Calculated properties

compound	symmetry	functional	remark	result
Cs2V2O6·H2O	Pbcm	r2SCAN	-	H 1s orbital occupancy per atom 0.3; hydrogen 1s band centre (filled states only, valence band top at zero) -5.88 eV
Y3Pd2Al7	R-3m	r2SCAN	metallic, and in good metals electrons carry most of the heat	Pugh ratio (K/G) 1.53; longitudinal sound velocity 6.17 km s⁻¹; transverse sound velocity 3.65 km s⁻¹; average sound velocity 4.04 km s⁻¹; Debye temperature (ΘD) 453 K; minimum lattice contribution to the thermal conductivity 1.1 W/mK